First-principles data

| Crystal | Space group | Method | η_max of an ideal 0.5 μm thick solar cell (direct transitions only) [%] |
|---|---|---|---|
| TcEuSrH6 | F-43m, cubic | r2SCAN shifted to the HSE06 gap | 24.1 |
| AuTl5Cl4 | I4/m, tetragonal | r2SCAN+rVV10 shifted to the HSE06 gap | 27.7 |